DFT results

SrAl2GeO6 (space group C2/c, monoclinic) | r2SCAN | EFG Vzz (Sr): -9.03 ×10²¹ V/m² | EFG asymmetry parameter η at the Sr site: 0.34 | Sr quadrupolar coupling constant CQ (absolute value): 66.6 MHz | highest-frequency Sr NQR line: 11.0 MHz | EFG Vzz (Al): 1.43 ×10²¹ V/m² | EFG asymmetry parameter η at the Al site: 0.68
ScCoIn2 (space group Cmcm) | r2SCAN | EFG Vzz (Sc): 3.34 ×10²¹ V/m² | EFG asymmetry parameter η at the Sc site: 0.17 | Sc quadrupolar coupling constant CQ (absolute value): 17.8 MHz | highest-frequency Sc NQR line: 3.79 MHz | EFG Vzz (Co): 4.66 ×10²¹ V/m² | EFG asymmetry parameter η at the Co site: 0.36
WCr4Ru (space group F-43m) | r2SCAN | EFG Vzz (W): 0.00 ×10²¹ V/m² | EFG Vzz (Cr): -1.35 ×10²¹ V/m² | EFG asymmetry parameter η at the Cr site: 0.00 | Cr quadrupolar coupling constant CQ (absolute value): 4.89 MHz | highest-frequency Cr NQR line: 2.45 MHz | EFG Vzz (Ru): 0.00 ×10²¹ V/m²
CsOH·3H2O (space group P2_1/c, monoclinic) | r²SCAN+rVV10 | EFG Vzz (Cs): 5.44 ×10²¹ V/m² | EFG asymmetry parameter η at the Cs site: 0.45 | Cs quadrupolar coupling constant CQ (absolute value): 0.451 MHz | highest-frequency Cs NQR line: 0.095 MHz
Au3Ge2Sb2 (space group P-1, triclinic) | r2SCAN | EFG Vzz (Ge): -5.87 ×10²¹ V/m² | EFG asymmetry parameter η at the Ge site: 0.77 | Ge quadrupolar coupling constant CQ (absolute value): 27.8 MHz | highest-frequency Ge NQR line: 4.40 MHz | EFG Vzz (Sb): -8.99 ×10²¹ V/m² | EFG asymmetry parameter η at the Sb site: 0.11
Y4MgCu5 (space group P4/mmm, tetragonal) | r2SCAN | EFG Vzz (Mg): 0.04 ×10²¹ V/m²
Na2LiRhH6 (space group P-3m1, trigonal) | r2SCAN | EFG Vzz (Na): 1.35 ×10²¹ V/m² | EFG asymmetry parameter η at the Na site: 0.00 | Na quadrupolar coupling constant CQ (absolute value): 3.40 MHz | highest-frequency Na NQR line: 1.70 MHz | EFG Vzz (Li): -0.31 ×10²¹ V/m² | EFG asymmetry parameter η at the Li site: 0.00
ScHf2ZnN (space group P4/mmm, tetragonal) | r2SCAN | EFG Vzz (Sc): -6.90 ×10²¹ V/m² | EFG asymmetry parameter η at the Sc site: 0.00 | Sc quadrupolar coupling constant CQ (absolute value): 36.7 MHz | highest-frequency Sc NQR line: 7.86 MHz | EFG Vzz (Hf): -42.3 ×10²¹ V/m² | EFG asymmetry parameter η at the Hf site: 0.30
Li6PuO6 (space group R-3m, rhombohedral) | r²SCAN+U | EFG Vzz (Li): 0.152 ×10²¹ V/m² | EFG asymmetry parameter η at the Li site: 0.04 | Li quadrupolar coupling constant CQ (absolute value): 0.147 MHz | highest-frequency Li NQR line: 0.073 MHz | EFG Vzz (O): 3.80 ×10²¹ V/m² | EFG asymmetry parameter η at the O site: 0.73
Cs2AgPdCl5 (space group P4/mmm) | r²SCAN+rVV10 | EFG Vzz (Cs): 4.22 ×10²¹ V/m² | EFG asymmetry parameter η at the Cs site: 0.24 | Cs quadrupolar coupling constant CQ (absolute value): 0.350 MHz | highest-frequency Cs NQR line: 0.074 MHz | EFG Vzz (Ag): -9.52 ×10²¹ V/m² | EFG asymmetry parameter η at the Ag site: 0.00
SrLaAuSe3 (space group Cmcm) | r²SCAN+rVV10 | EFG Vzz (Sr): -2.80 ×10²¹ V/m² | EFG asymmetry parameter η at the Sr site: 0.26 | Sr quadrupolar coupling constant CQ (absolute value): 20.6 MHz | highest-frequency Sr NQR line: 3.42 MHz | EFG Vzz (La): 2.40 ×10²¹ V/m² | EFG asymmetry parameter η at the La site: 0.27
InNbTeO5(TeO3) (space group Pca2_1, orthorhombic) | r2SCAN | EFG Vzz (In): -5.57 ×10²¹ V/m² | EFG asymmetry parameter η at the In site: 0.13 | In quadrupolar coupling constant CQ (absolute value): 104 MHz | highest-frequency In NQR line: 17.3 MHz | EFG Vzz (Nb): 7.88 ×10²¹ V/m² | EFG asymmetry parameter η at the Nb site: 0.50
NaV2O5 (space group Pmn21) | r²SCAN+U | EFG Vzz (Na): -0.67 ×10²¹ V/m² | EFG asymmetry parameter η at the Na site: 0.58 | Na quadrupolar coupling constant CQ (absolute value): 1.69 MHz | highest-frequency Na NQR line: 0.889 MHz
Ba2SiP2 (space group P2_1/c, monoclinic) | r²SCAN+rVV10 | EFG Vzz (Si): 2.35 ×10²¹ V/m² | EFG asymmetry parameter η at the Si site: 0.22
Zn5GaAl6 (space group P2/m, monoclinic) | r2SCAN | EFG Vzz (Ga): -1.82 ×10²¹ V/m² | EFG asymmetry parameter η at the Ga site: 0.06 | Ga quadrupolar coupling constant CQ (absolute value): 7.51 MHz | highest-frequency Ga NQR line: 3.76 MHz
Sr3PdGa3Ge2 (space group P-62m, hexagonal) | r2SCAN | EFG Vzz (Sr): 2.94 ×10²¹ V/m² | EFG asymmetry parameter η at the Sr site: 0.20 | Sr quadrupolar coupling constant CQ (absolute value): 21.7 MHz | highest-frequency Sr NQR line: 3.60 MHz | EFG Vzz (Pd): -4.62 ×10²¹ V/m² | EFG asymmetry parameter η at the Pd site: 0.00
C12H8N2O4Pd (space group P2_1/c, monoclinic) | r²SCAN+rVV10 | EFG Vzz (N): -4.29 ×10²¹ V/m² | EFG asymmetry parameter η at the N site: 0.09 | N quadrupolar coupling constant CQ (absolute value): 2.12 MHz | highest-frequency N NQR line: 1.64 MHz
ammonium hexachloropalladate ((NH4)2PdCl6) (space group Fm-3m, cubic) | r²SCAN+rVV10 | EFG Vzz (Cl): 26.9 ×10²¹ V/m² | EFG asymmetry parameter η at the Cl site: 0.00 | Cl quadrupolar coupling constant CQ (absolute value): 53.1 MHz | highest-frequency Cl NQR line: 26.5 MHz
CaCoRhB2 (space group I-4m2) | r2SCAN | EFG Vzz (Ca): -3.54 ×10²¹ V/m² | EFG asymmetry parameter η at the Ca site: 0.00 | Ca quadrupolar coupling constant CQ (absolute value): 3.50 MHz | highest-frequency Ca NQR line: 0.749 MHz | EFG Vzz (Co): 1.58 ×10²¹ V/m² | EFG asymmetry parameter η at the Co site: 0.00
ZrCu2Zn9 (space group P6/mmm, hexagonal) | r2SCAN | EFG Vzz (Zr): -2.97 ×10²¹ V/m² | EFG asymmetry parameter η at the Zr site: 0.00 | Zr quadrupolar coupling constant CQ (absolute value): 12.6 MHz | highest-frequency Zr NQR line: 3.79 MHz | EFG Vzz (Cu): 1.31 ×10²¹ V/m² | EFG asymmetry parameter η at the Cu site: 0.00
Zr2Ti4Cu3N3 (space group C2/c, monoclinic) | r2SCAN | EFG Vzz (Zr): 4.70 ×10²¹ V/m² | EFG asymmetry parameter η at the Zr site: 0.31 | Zr quadrupolar coupling constant CQ (absolute value): 20.0 MHz | highest-frequency Zr NQR line: 5.88 MHz
La2Pd4Ge3Sb (space group P-4m2, tetragonal) | r2SCAN | EFG Vzz (La): 3.88 ×10²¹ V/m² | EFG asymmetry parameter η at the La site: 0.29 | La quadrupolar coupling constant CQ (absolute value): 19.3 MHz | highest-frequency La NQR line: 4.10 MHz | EFG Vzz (Sb): -17.3 ×10²¹ V/m² | EFG asymmetry parameter η at the Sb site: 0.00
1T-niobium disulfide | r²SCAN+rVV10 | EFG Vzz (Nb): -7.18 ×10²¹ V/m² | EFG asymmetry parameter η at the Nb site: 0.00 | Nb quadrupolar coupling constant CQ (absolute value): 55.5 MHz | highest-frequency Nb NQR line: 9.26 MHz | EFG Vzz (S): -1.39 ×10²¹ V/m² | EFG asymmetry parameter η at the S site: 0.00
La3YCu4 (space group P4/mmm) | r2SCAN | EFG Vzz (Y): 4.44 ×10²¹ V/m² | EFG asymmetry parameter η at the Y site: 0.00
SrLaZnRuO6 (space group Pc, monoclinic) | r2SCAN | EFG Vzz (Sr): -4.24 ×10²¹ V/m² | EFG asymmetry parameter η at the Sr site: 0.62 | Sr quadrupolar coupling constant CQ (absolute value): 31.3 MHz | highest-frequency Sr NQR line: 5.05 MHz | EFG Vzz (La): -9.94 ×10²¹ V/m² | EFG asymmetry parameter η at the La site: 0.52
Rh2HfGe (space group I4/mmm, tetragonal) | r2SCAN | EFG Vzz (Rh): -2.77 ×10²¹ V/m² | EFG asymmetry parameter η at the Rh site: 0.00 | EFG Vzz (Hf): -9.47 ×10²¹ V/m² | EFG asymmetry parameter η at the Hf site: 0.00 | Hf quadrupolar coupling constant CQ (absolute value): 772 MHz | highest-frequency Hf NQR line: 165 MHz
Mg6PtSn2 (space group Immm, orthorhombic) | r2SCAN | EFG Vzz (Sn): -7.29 ×10²¹ V/m² | EFG asymmetry parameter η at the Sn site: 0.60
K3FeO2 (space group P41212) | r2SCAN | EFG Vzz (Fe): -13.8 ×10²¹ V/m² | EFG asymmetry parameter η at the Fe site: 0.07 | EFG Vzz (O): -0.71 ×10²¹ V/m² | EFG asymmetry parameter η at the O site: 0.88 | O quadrupolar coupling constant CQ (absolute value): 0.437 MHz | highest-frequency O NQR line: 0.118 MHz
UCrC2 (space group Pnma, orthorhombic) | r2SCAN | EFG Vzz (Cr): 2.48 ×10²¹ V/m² | EFG asymmetry parameter η at the Cr site: 0.90 | Cr quadrupolar coupling constant CQ (absolute value): 8.99 MHz | highest-frequency Cr NQR line: 5.07 MHz
SrInGa (space group Imm2, orthorhombic) | r2SCAN | EFG Vzz (In): -2.37 ×10²¹ V/m² | EFG asymmetry parameter η at the In site: 0.50 | In quadrupolar coupling constant CQ (absolute value): 44.2 MHz | highest-frequency In NQR line: 7.22 MHz | EFG Vzz (Ga): -1.31 ×10²¹ V/m² | EFG asymmetry parameter η at the Ga site: 0.30
SrMg6Sn2 (space group P4/mmm) | r2SCAN | EFG Vzz (Sr): 1.33 ×10²¹ V/m² | EFG asymmetry parameter η at the Sr site: 0.00 | Sr quadrupolar coupling constant CQ (absolute value): 9.79 MHz | highest-frequency Sr NQR line: 1.63 MHz | EFG Vzz (Sn): 16.3 ×10²¹ V/m² | EFG asymmetry parameter η at the Sn site: 0.00
FeNb2O6 (space group Pbcn) | r²SCAN+U | EFG Vzz (Fe): 20.4 ×10²¹ V/m² | EFG asymmetry parameter η at the Fe site: 0.33 | EFG Vzz (Nb): 7.12 ×10²¹ V/m² | EFG asymmetry parameter η at the Nb site: 0.18 | Nb quadrupolar coupling constant CQ (absolute value): 55.1 MHz | highest-frequency Nb NQR line: 9.15 MHz